Computed values

At the TASK level, V_O near the orthorhombic HfO2(100)/amorphous SiO2 interface (in orthorhombic HfO2, 0.3 Å from interface 2, at a mixed 2Hf/1Si coordinated site) (remark: one site in one model; the same calculation in HSE06 missed its lab check) shows a position of the 0/-1 level above the valence-band top of orthorhombic HfO2 of 4.77 eV and a position of the -1/-2 level above the valence-band top of orthorhombic HfO2 of 4.93 eV.